Calculated properties

formula  symmetry  system  functional  remark  isotropic hyperfine parameter a for zirconium-91 [MHz]
ordered Hf0.5Zr0.5O2  No. 7  S atom occupying an O lattice site (SO), polar orthorhombic phase, Hf and Zr in alternate (001) planes, charge -1, spin 1/2, on the O site with 1 Hf and 2 Zr at a mean 2.11 Å, about C1 symmetry, nucleus: Zr with 7 O at 2.01 to 2.34 Å, 3.83 Å from the atom with the most spin  r2SCAN on HSE06 geometries  hardly checked against measurements for such a metal; much of the isotropic part may be the PAW potential's error; the isotropic part is numerically unsure by about 3 MHz; the orbital term is left out, and may be large; the isotropic part lacks core polarization; in a test radical the isotropic part was over 25% off the all-electron value  5.11
ferroelectric orthorhombic hafnium dioxide  -  Zr atom occupying a Hf lattice site (ZrHf), charge -1, spin 1/2, about C1 symmetry, nucleus: Zr with 7 O at 2.10 to 2.29 Å, part of the defect and with the most spin  DD-PBE0 on HSE06 geometries  hardly checked against measurements for such a metal; much of the isotropic part may be the PAW potential's error; the isotropic part is numerically unsure by about 3 MHz; the electron may be partly the host's own; the orbital term is left out, and may be large; the isotropic part lacks core polarization  84.4
m-zirconium oxide  -  Al–Cl complex (AlZr–ClO), charge +1, spin 1/2, on the O site with 3 Zr at a mean 2.09 Å, about C1 symmetry, nucleus: Zr with 7 O at 2.01 to 2.41 Å, 2.17 Å from the atom with the most spin  HSE06  this charge is never the stable one; the isotropic part is numerically unsure by about 3 MHz; the isotropic part lacks core polarization  11.7
α-Al2O3  R-3c  Y on Al's site next to Zr on Al's site, charge 0, spin 1/2, about C3 symmetry, nucleus: Zr with 6 O at 2.05 to 2.16 Å, part of the defect and with the most spin  HSE06  hardly checked against measurements for such a metal; much of the isotropic part may be the PAW potential's error; the isotropic part is numerically unsure by about 3 MHz; the orbital term is left out, and may be large; the isotropic part lacks core polarization  56.2
cubic yttrium(III) oxide  No. 206  Zr–vacancy complex (ZrY–VO), charge 0, spin 1/2, on the Y site with 6 O at a mean 2.28 Å, about C1 symmetry, nucleus: Zr with 5 O at 2.08 to 2.32 Å, part of the defect and with the most spin  PBEsol on HSE06 geometries  the isotropic part is numerically unsure by about 3 MHz; the isotropic part lacks core polarization  -20.3